Calculated properties

Q: What does r2SCAN give for monoclinic lithium lead cerium sulfide LiPb2CeS4 [P2/m]?
A: The m*_DOS (electrons) is 4.9 m_e, the conduction band effective density of states Nc at 300 K is 2.7e+20 cm^-3, the gap to the next-higher conduction band in the same spin channel is 0.01 eV, the valence-band density-of-states effective mass is 31 m_e, the hole effective density of states (Nv) at 300 K is 4.3e+21 cm^-3 and the energy offset ΔE to the next same-spin valence band is 0.84 eV.

Task: estimate the r²SCAN+rVV10 result for monoclinic thallium uranium sulfide Tl2US3 [P21/m].
Answer: m*_DOS (electrons) 7.3 m_e, conduction band effective density of states Nc at 300 K 4.9e+20 cm^-3, gap to the next-higher conduction band in the same spin channel 0.00 eV, mh* 3.3 m_e, valence-band density-of-states effective mass 5.8 m_e and hole effective density of states (Nv) at 300 K 3.5e+20 cm^-3

Q: What does r²SCAN+rVV10 give for rhombohedral sodium terbium yttrium telluride Na4TbY3Te8 [R-3m]?
A: The m*_DOS (electrons) is 1.3 m_e, the conduction band effective density of states Nc at 300 K is 3.5e+19 cm^-3, the energy separation to the next conduction band is 0.00 eV, the mh* is 0.53 m_e, the valence-band density-of-states effective mass is 1.1 m_e and the hole effective density of states (Nv) at 300 K is 2.8e+19 cm^-3.

Q: What does r²SCAN+U give for Ca2VWO6 [P21/c]?
A: The m*_DOS (electrons) is 3.0 m_e, the conduction band effective density of states Nc at 300 K is 1.3e+20 cm^-3, the gap to the next-higher conduction band in the same spin channel is 0.15 eV, the mh* is 5.4 m_e, the valence-band density-of-states effective mass is 7.0 m_e and the hole effective density of states (Nv) at 300 K is 4.7e+20 cm^-3.

Task: estimate the r2SCAN result for rhombohedral sodium scandium tin oxide Na3Sc3SnO8 [R-3m].
Answer: m*_DOS (electrons) 0.58 m_e, conduction band effective density of states Nc at 300 K 1.1e+19 cm^-3, energy separation to the next conduction band 0.92 eV, mh* 3.8 m_e, valence-band density-of-states effective mass 10 m_e and hole effective density of states (Nv) at 300 K 8.3e+20 cm^-3

Q: What does r²SCAN+rVV10 give for monoclinic Ga2Fr2As2O [C2/m]?
A: The m*_DOS (electrons) is 0.74 m_e, the conduction band effective density of states Nc at 300 K is 1.6e+19 cm^-3, the energy separation to the next conduction band is 0.99 eV, the mh* is 2.0 m_e, the valence-band density-of-states effective mass is 5.2 m_e and the hole effective density of states (Nv) at 300 K is 3e+20 cm^-3.

Task: estimate the r²SCAN+rVV10 result for Rb5LaO4 [Pmmn].
Answer: m*_DOS (electrons) 0.48 m_e, conduction band effective density of states Nc at 300 K 8.4e+18 cm^-3, energy separation to the next conduction band 1.42 eV, mh* 3.7 m_e, valence-band density-of-states effective mass 3.5 m_e and hole effective density of states (Nv) at 300 K 1.6e+20 cm^-3

Task: estimate the r²SCAN+rVV10 result for tetragonal cesium palladium selenide Cs2PdSe8 [I41/acd].
Answer: m*_DOS (electrons) 1.6 m_e, conduction band effective density of states Nc at 300 K 5.3e+19 cm^-3, energy separation to the next conduction band 0.00 eV, mh* 1.9 m_e, valence-band density-of-states effective mass 3.4 m_e and hole effective density of states (Nv) at 300 K 1.6e+20 cm^-3

Task: estimate the r²SCAN+U result for orthorhombic MnO5S [Pnma].
Answer: m*_DOS (electrons) 2.2 m_e, conduction band effective density of states Nc at 300 K 8.3e+19 cm^-3, gap to the next-higher conduction band in the same spin channel 0.01 eV, mh* 2.4 m_e, valence-band density-of-states effective mass 10 m_e and hole effective density of states (Nv) at 300 K 8.3e+20 cm^-3

Task: estimate the r²SCAN+U+rVV10 result for C3H8CoN2O6 [P212121].
Answer: m*_DOS (electrons) 18 m_e, conduction band effective density of states Nc at 300 K 2e+21 cm^-3, gap to the next-higher conduction band in the same spin channel 0.00 eV, mh* 20 m_e, valence-band density-of-states effective mass 16 m_e and hole effective density of states (Nv) at 300 K 1.6e+21 cm^-3

Task: estimate the r2SCAN result for Ca3MnN3 [Cmcm].
Answer: m*_DOS (electrons) 1.9 m_e, conduction band effective density of states Nc at 300 K 6.6e+19 cm^-3, gap to the next-higher conduction band in the same spin channel 0.39 eV, mh* 1.6 m_e, valence-band density-of-states effective mass 3.0 m_e and hole effective density of states (Nv) at 300 K 1.3e+20 cm^-3

Task: estimate the r²SCAN+rVV10 result for triclinic TlSbH2Cl8 [P-1].
Answer: m*_DOS (electrons) 8.1 m_e, conduction band effective density of states Nc at 300 K 5.8e+20 cm^-3, energy separation to the next conduction band 2.44 eV, mh* 1.6 m_e, valence-band density-of-states effective mass 4.9 m_e and hole effective density of states (Nv) at 300 K 2.7e+20 cm^-3

Task: estimate the r²SCAN+rVV10 result for monoclinic Ge2OF4 [Cc].
Answer: m*_DOS (electrons) 2.1 m_e, conduction band effective density of states Nc at 300 K 7.7e+19 cm^-3, energy separation to the next conduction band 0.76 eV, mh* 6.9 m_e, valence-band density-of-states effective mass 7.3 m_e and hole effective density of states (Nv) at 300 K 5e+20 cm^-3

Q: What does r²SCAN+U give for trigonal thallium manganese vanadium fluoride Tl3MnV2F9 [P-3m1]?
A: The m*_DOS (electrons) is 0.75 m_e, the conduction band effective density of states Nc at 300 K is 1.6e+19 cm^-3, the gap to the next-higher conduction band in the same spin channel is 1.07 eV, the energy distance to the bottom of the conduction band of opposite spin is 0.04 eV, the valence-band density-of-states effective mass is 49 m_e and the hole effective density of states (Nv) at 300 K is 8.6e+21 cm^-3.

Q: What does r²SCAN+rVV10 give for rhombohedral La3Rb4SbS8 [R-3m]?
A: The m*_DOS (electrons) is 1.4 m_e, the conduction band effective density of states Nc at 300 K is 4.2e+19 cm^-3, the energy separation to the next conduction band is 0.00 eV, the mh* is 1.4 m_e, the valence-band density-of-states effective mass is 5.6 m_e and the hole effective density of states (Nv) at 300 K is 3.4e+20 cm^-3.

Task: estimate the r²SCAN+rVV10 result for monoclinic C15H6F4INO [P21].
Answer: m*_DOS (electrons) 9.6 m_e, conduction band effective density of states Nc at 300 K 7.4e+20 cm^-3, energy separation to the next conduction band 0.00 eV, mh* 11 m_e, valence-band density-of-states effective mass 11 m_e and hole effective density of states (Nv) at 300 K 8.6e+20 cm^-3

Q: What does r2SCAN give for Ag3IO6 [C2/m]?
A: The m*_DOS (electrons) is 5.4 m_e, the conduction band effective density of states Nc at 300 K is 3.1e+20 cm^-3, the energy separation to the next conduction band is 1.89 eV, the mh* is 2.5 m_e, the valence-band density-of-states effective mass is 3.7 m_e and the hole effective density of states (Nv) at 300 K is 1.8e+20 cm^-3.

Task: estimate the r²SCAN+rVV10 result for triclinic C17H15FO3S [P-1].
Answer: m*_DOS (electrons) 10 m_e, conduction band effective density of states Nc at 300 K 8.4e+20 cm^-3, energy separation to the next conduction band 0.00 eV, mh* 9.8 m_e, valence-band density-of-states effective mass 7.2 m_e and hole effective density of states (Nv) at 300 K 4.9e+20 cm^-3

Q: What does r²SCAN+rVV10 give for tetragonal cesium uranium sulfide Cs4US5 [I4]?
A: The m*_DOS (electrons) is 30 m_e, the conduction band effective density of states Nc at 300 K is 4.1e+21 cm^-3, the energy separation to the next conduction band is 0.14 eV, the mh* is 8.7 m_e, the valence-band density-of-states effective mass is 7.0 m_e and the hole effective density of states (Nv) at 300 K is 4.7e+20 cm^-3.

Q: What does r²SCAN+U give for monoclinic FeSr2SbO6 [P21/c]?
A: The m*_DOS (electrons) is 2.1 m_e, the conduction band effective density of states Nc at 300 K is 7.5e+19 cm^-3, the gap to the next-higher conduction band in the same spin channel is 0.00 eV, the mh* is 0.97 m_e, the valence-band density-of-states effective mass is 2.2 m_e and the hole effective density of states (Nv) at 300 K is 8.3e+19 cm^-3.

Q: What does r²SCAN+rVV10 give for monoclinic C4H4FN3O [P21/c]?
A: The m*_DOS (electrons) is 3.8 m_e, the conduction band effective density of states Nc at 300 K is 1.9e+20 cm^-3, the energy separation to the next conduction band is 0.00 eV, the mh* is 3.2 m_e, the valence-band density-of-states effective mass is 3.5 m_e and the hole effective density of states (Nv) at 300 K is 1.6e+20 cm^-3.

Task: estimate the r2SCAN result for monoclinic Ba3Si3ON5Cl [Cc].
Answer: m*_DOS (electrons) 0.64 m_e, conduction band effective density of states Nc at 300 K 1.3e+19 cm^-3, energy separation to the next conduction band 0.83 eV, mh* 1.0 m_e, valence-band density-of-states effective mass 1.7 m_e and hole effective density of states (Nv) at 300 K 5.6e+19 cm^-3

Q: What does r²SCAN+rVV10 give for CsK2HgBr5 [Immm]?
A: The m*_DOS (electrons) is 0.62 m_e, the conduction band effective density of states Nc at 300 K is 1.2e+19 cm^-3, the energy separation to the next conduction band is 2.80 eV, the mh* is 1.1 m_e, the valence-band density-of-states effective mass is 2.9 m_e and the hole effective density of states (Nv) at 300 K is 1.2e+20 cm^-3.

Task: estimate the r²SCAN+rVV10 result for rhombohedral Li2NaSbBr6 [R3].
Answer: m*_DOS (electrons) 1.6 m_e, conduction band effective density of states Nc at 300 K 5.2e+19 cm^-3, energy separation to the next conduction band 0.17 eV, mh* 2.9 m_e, valence-band density-of-states effective mass 8.0 m_e and hole effective density of states (Nv) at 300 K 5.7e+20 cm^-3

Task: estimate the r2SCAN result for BaZnTi2O6 [C2/c].
Answer: m*_DOS (electrons) 6.7 m_e, conduction band effective density of states Nc at 300 K 4.4e+20 cm^-3, energy separation to the next conduction band 0.28 eV, mh* 2.6 m_e, valence-band density-of-states effective mass 3.1 m_e and hole effective density of states (Nv) at 300 K 1.4e+20 cm^-3

Task: estimate the r2SCAN result for cubic double perovskite BiLuBa2O6.
Answer: m*_DOS (electrons) 0.33 m_e, conduction band effective density of states Nc at 300 K 4.7e+18 cm^-3, energy separation to the next conduction band 2.82 eV, mh* 1.2 m_e, valence-band density-of-states effective mass 11 m_e and hole effective density of states (Nv) at 300 K 9e+20 cm^-3

Task: estimate the r²SCAN+U result for gamagarite (Ba2FeV2O9H).
Answer: m*_DOS (electrons) 30 m_e, conduction band effective density of states Nc at 300 K 4e+21 cm^-3, gap to the next-higher conduction band in the same spin channel 0.01 eV, mh* 16 m_e, valence-band density-of-states effective mass 11 m_e and hole effective density of states (Nv) at 300 K 9.5e+20 cm^-3

Task: estimate the r2SCAN result for orthorhombic strontium lanthanum thorium nitride SrLa2ThN4 [Fmm2].
Answer: m*_DOS (electrons) 1.1 m_e, conduction band effective density of states Nc at 300 K 2.8e+19 cm^-3, energy separation to the next conduction band 0.39 eV, mh* 0.80 m_e, valence-band density-of-states effective mass 1.7 m_e and hole effective density of states (Nv) at 300 K 5.4e+19 cm^-3

Q: What does r²SCAN+U+rVV10 give for Cs3NaV2Cl9 [C2/m]?
A: The m*_DOS (electrons) is 11 m_e, the conduction band effective density of states Nc at 300 K is 9.2e+20 cm^-3, the gap to the next-higher conduction band in the same spin channel is 1.98 eV, the mh* is 16 m_e, the valence-band density-of-states effective mass is 8.7 m_e and the hole effective density of states (Nv) at 300 K is 6.5e+20 cm^-3.

Task: estimate the r2SCAN result for Er2Zn(SO4)2(TeO3)2 [P-1].
Answer: m*_DOS (electrons) 3.7 m_e, conduction band effective density of states Nc at 300 K 1.8e+20 cm^-3, energy separation to the next conduction band 0.31 eV, mh* 5.1 m_e, valence-band density-of-states effective mass 7.1 m_e and hole effective density of states (Nv) at 300 K 4.7e+20 cm^-3

Q: What does r2SCAN give for rhombohedral lithium hexafluorophosphate [R-3]?
A: The m*_DOS (electrons) is 0.78 m_e, the conduction band effective density of states Nc at 300 K is 1.7e+19 cm^-3, the energy separation to the next conduction band is 3.75 eV, the mh* is 27 m_e and the energy offset between the first and second valence bands is 0.00 eV.

Task: estimate the r2SCAN result for orthorhombic silicon dioxide [Cmcm].
Answer: m*_DOS (electrons) 0.64 m_e, conduction band effective density of states Nc at 300 K 1.3e+19 cm^-3, energy separation to the next conduction band 1.00 eV, mh* 2.0 m_e, valence-band density-of-states effective mass 3.5 m_e and hole effective density of states (Nv) at 300 K 1.6e+20 cm^-3